First-principles data

breaking of the Si-Ge bond in a cluster model of SiGe, Si(OH)3-GeH3, by HF with H3O⁺ participation in the aqueous phase, 3 additional explicit water molecules, 1 M preassociated etchant, associative pathway | ωB97M-V/SMD//B3LYP-D4 (remark: this method missed its lab check) | E_el(reactant complex) − E_el(separated reactants): -42.5 kJ mol⁻¹ | ΔE_el(separated reactants → TS1, Si–F formation + 2 H transfers): -4.0 kJ mol⁻¹ | relative electronic energy of the first intermediate (adduct, separated reactants = 0): -28.6 kJ mol⁻¹ | electronic energy of the second saddle point (Si-Ge breaking) relative to the separated-reactant asymptote: 4.7 kJ mol⁻¹ | electronic energy of the post-cleavage intermediate Int2 (new ligand on the central atom) relative to the separated-reactant asymptote: -10.6 kJ mol⁻¹ | electronic energy of TS3 (2 H transfers) relative to the separated reactants: -4.2 kJ mol⁻¹
2×1-reconstructed 3C-SiC(001) surface, otherwise fully H-terminated, reaction SiHCl(g) → SiHCl* (addition to dangling bonds; the Si atom bridges the two sites) at the two atoms of one dimer (bare Si and bare Si), 1.52 nm² slab cell | r2SCAN+rVV10 (remark: not checked against measurements) | reaction energy relative to the separated reactants, product at the best site found: -3.53 eV
diamond-cubic Ge (space group Fd-3m), C on Ge's site next to S on Ge's site, at the measured lattice, charge +1, spin 1/2, about C3v symmetry, nucleus: Ge with 4 Ge at 2.44 to 2.46 Å, 3.52 Å from the atom with the most spin, mean of 3 alike | HSE06 (remark: the isotropic part lacks core polarization) | ⁷³Ge Fermi contact hyperfine interaction: -13.7 MHz | b(⁷³Ge) (hyperfine tensor with A∥ = a + 2b): -2.37 MHz
one boron atom introduced into the amorphous Ta36Si14N50 structure, in one cell, at the most stable site, with nearby atoms Si 2.05, Si 2.15, Ta 2.29, Ta 2.44, Ta 2.59, Ta 2.63, Ta 2.69, Ta 2.92 Å away | r2SCAN (remark: a learned potential made the glass) | vibrational frequency ν_min of B (lowest of 3 modes, fixed host): 369 cm-1 | B vibrational frequency (host atoms fixed, middle of three modes): 494 cm-1 | vibrational frequency ν_max of B (highest of 3 modes, fixed host): 648 cm-1
clean Nb(110), ordered monolayer of the thiol C6H6S (R-SH → RS* + ½ H2, R = phenyl), grafting density 4.34 molecules/nm², 2 per simulation cell | r2SCAN+rVV10 on rev-vdW-DF2 geometries (remark: this kind of calculation missed its lab check; such changes were mostly too negative) | work function difference (coated minus uncoated): -1.99 eV
reaction Ru(tmm)(CO)* → Ru(tmm)* + CO* on Al/Ru-terminated RuAl(110), tmm: trimethylenemethane | rev-vdW-DF2 (remark: this method puts whole depositions too far uphill) | reaction energy at infinite separation of the adsorbed species: -0.20 eV
orthorhombic HfSi2 (space group Cmcm, #63), substrate-free layer, 0.47 nm thick, parallel to the (110) plane, 8 atomic planes thick, silicon outermost on each side, initially 0.38 Å from the silicon plane beneath | PBEsol + non-self-consistent spin-orbit coupling on rescaled r2SCAN geometries | density of states at the Fermi level: 0.535 states/(eV atom)
hydroxylated hexagonal-phase La2O3 (0001) (OH coverage = 10.0 nm⁻²), reaction O-AlMeCl* + H2O → O-AlCl(OH)* + CH4 (co-reactant's ligand exchange; following O-H* + AlMe2Cl → O-AlMeCl* + CH4; the grafted Al is bonded to one O and one OH of the surface), 1.20 nm² slab cell | RPBE//r2SCAN+rVV10 (remark: r2SCAN+rVV10 missed its lab check on barriers; a higher saddle may lie on the way; the barrier may be largely the molecule's release from another site; the saddle covers only a later part of the step) | activation energy with respect to the adsorbed reactant: 1.03 eV | transition state energy with respect to the isolated reactants: 0.75 eV
bare rutile TiO2(110), ligand transfer O* + PCl3 → O-PCl2* + Cl*, which hands Cl to a top Ti atom (originally bonded to 5 O), 1.15 nm² cell | r2SCAN+rVV10 (remark: not checked against measurements; sensitive to the slab's thickness) | reaction energy relative to the separated reactants, at the most favorable site found: -2.09 eV
Si(100)-(2×1), with one OH and one H on each dimer, and every OH on the same side of the row, reaction O-H* + O-Ta(NMe2)4* → (O)2Ta(NMe2)3* + HNMe2 (later ligand exchange; following O-H* + Ta(NMe2)5 → O-Ta(NMe2)4* + HNMe2; the grafted Ta is bonded to one O of the surface), 1.18 nm² cell | r2SCAN+rVV10 | zero-point vibrational energy correction to the activation barrier: 0.04 eV
a-Ga2O3, O atom (bonded to 4 Ga; to 3 Ga without the defect; 2.73 Å from the defect) at an O vacancy (charge 0; the missing O was bonded to 3 Ga; nearest metals Ga at 2.1 Å, Ga at 2.1 Å, Ga at 2.3 Å, Ga at 3.0 Å and Ga at 3.2 Å) | r2SCAN (remark: such values missed their lab check; a learned potential made the glass) | ¹⁷O quadrupolar coupling constant C_Q: -2.72 MHz | η_Q: 0.43
hydrogen-free a-SiOC containing 9 at.% carbon (Si42C10O64 cell), reaction Si-C + CH3OH → Si-OCH3 + H-C of one molecule with one Si-C bond, at a representative 1.95 Å Si–C bond, with the attacked Si coordinated by 2 O and 2 C, and the leaving C by 4 Si at 96°, 103° and 127° to that bond | PBE0-D3(BJ) on r2SCAN+rVV10 geometries (remark: the same calculation in r2SCAN+rVV10 missed its lab check on reaction energies; the glass is a bond-switching model) | overall reaction energy from the free gas molecule and guest-free glass to the product (negative if downhill): 0.71 eV
breaking of the silicon-silicon bond in Si(SiH3)(OH)2-SiH3 (a molecular model of silicon) by the OH⁻ ion in water, 2 extra explicit H2O, [etchant] = 1 M, associative pathway | PBE0-D3(BJ)/SMD//B3LYP-D4 (remark: this method missed its lab check) | Gibbs energy ΔG of the post-reactive complex relative to the reactants at infinite separation (25 °C): -114.9 kJ mol⁻¹
Ti5Si3 (space group P63/mcm), C migration by the interstitial mechanism | PBEsol on rescaled r2SCAN geometries (remark: not checked against measurements; a lower path may have been missed) | migration barrier for 3D diffusion without ZPE correction: 3.85 eV | 3D diffusion barrier with r2SCAN zero-point correction: 3.83 eV
SiCl4* dissociating to SiCl3* + Cl* on Ni/Si-terminated NiSi(111) at 1.9 acac/nm², 1.54 nm² cell, acac: acetylacetonate | RPBE//rev-vdW-DF2 (remark: the barrier may be too low, as DFT didn't follow the whole path) | transition-state energy referenced to the vapor-phase reactant: 1.12 eV
a-InZnO (In:Zn = 2:1), O atom (bonded to 4 In at 2.12 to 2.25 Å), non-defective cell, melt-quench realization 8 | r2SCAN (remark: such values missed their lab check; a learned potential made the glass) | ¹⁷O quadrupolar coupling constant C_Q: -2.79 MHz | η_Q: 0.66
Si(OEt)4 adsorbed on fluorinated bixbyite In2O3(111), with 3.4 bridging F per nm², molecular adsorption, coverage 0.56 nm⁻² | RPBE-D3//r2SCAN+rVV10 (remark: not checked against measurements; a bond of the surface opens) | electronic adsorption energy ΔE_ads, exothermic negative: -1.23 eV
amorphous multicomponent oxide with In, Ga and Zn cations in a mole ratio of 3:2:1, Ga atom (neighbours O at 1.81, 1.82, 1.82 and 2.01 Å; nearest metal In at 2.85 Å; 2.9 Å from the defect) at an O vacancy (charge +2; the missing O was bonded to 1 In, 2 Ga and 1 Zn; nearest metals Zn at 2.4 Å, Ga at 2.5 Å, In at 2.8 Å, Ga at 2.9 Å and Ga at 3.5 Å) | LAK ΔSCF on r2SCAN geometries (remark: not checked against measurements; a learned potential made the glass; without the cell's charged background, about 0.2 eV higher per unit of positive charge) | E_B(Ga 2p) − ⟨E_B(Ga 2p, defect-free film)⟩: 0.55 eV
In0.5Ga0.5As (110) surface, bare before adsorption, with 12.3 × 10¹⁴ Cl atoms/cm² adsorbed, reaction Cl(g) → Cl(surface), lateral cell area of 1.46 nm² | r2SCAN+rVV10 (remark: this method missed its lab check on metals; a rebuilt layer, which a real surface needn't reach; the alloy is an ordered stand-in) | average ΔE of reaction over the coverage range from zero to the present coverage: -2.98 eV
clean Ti(0001), surface Ti atom (bonded to 9 Ti, and to C of the adsorbate; level with the adsorbate-free surface's top heavy atom) beside reacted SiMe3(NMe2) (split into C5H14NSi (on Ti) and H (on Ti)), adsorption density 0.84 nm⁻² | r2SCAN ΔSCF on r2SCAN+rVV10 geometries (remark: its lab check passed, but had no case like this; other products may be lower) | E_B(Ti 2p3/2) (E_F = 0, calibrated to one experimental line): 453.67 eV | Ti 2p3/2 core-level shift with respect to the substrate line: -0.06 eV | Ti 2p3/2 XPS shift due to initial-state effects, measured from the substrate's own peak: 0.09 eV | final-state component of the Ti 2p3/2 CLS (referenced to the substrate line): -0.15 eV
α-Al2O3 (space group R-3c), Ga on Al's site next to a vacancy of O, charge +1, spin 1/2, about C1 symmetry, nucleus: O with 3 Al at 1.86 to 1.97 Å and 1 Ga at 1.90 Å, 1.9 Å from the atom with the most spin | r2SCAN on HSE06 geometries (remark: this charge is never the stable one) | integrated spin magnetization in the atom's Voronoi volume: 0.037 electrons
reaction Ir(acac)3* → Ir(CH3C(O)CC(CH3)O)(acac)2* + H* on Ir(211) precovered with 1.1 acac per nm², 1.82 nm² cell, acac: acetylacetonate | harmonic transition-state theory on optB88-vdW//rev-vdW-DF2 (remark: the same calculation in rev-vdW-DF2 missed its lab check on clean surfaces' barriers; may be too fast, as any rise to the separated fragments isn't counted) | decadic logarithm of the forward rate coefficient in s⁻¹ at 200 °C: 4.1 | decadic logarithm of the forward rate coefficient in s⁻¹ at 300 °C: 5.7 | decadic logarithm of the forward rate coefficient in s⁻¹ at 400 °C: 6.9
a Ge dangling bond (backed by three Ge) near the interface of HfO2 on Ge(001), 0.6 Å into the Ge from interface 1, the upper (001) face of Ge against HfO2, total charge 0, reaction: Ge-H → H in one of that atom's back bonds | HISS (remark: one path at one site in one model; the bonds that change differ from those named; the reactants have a lower arrangement; not checked against measurements) | barrier for the forward reaction: 0.54 eV | ΔE_rxn: 0.33 eV
first transition state in the aqueous cleavage of the Ge-O bond of Ge(GeH3)(OH)2-OGeH3 (a cluster model of germanium's native oxide) by F⁻, 3 further explicit waters, etchant at 1 mol/L, associative path; at this point: Ge-F forms | B3LYP-D4/C-PCM | Ge(central)–O(leaving) bond length: 1.821 angstrom | magnitude of the imaginary vibrational frequency: 76 cm-1 | length of the forming Ge–F bond: 2.497 angstrom | entering group–reaction centre–leaving group angle: 171 °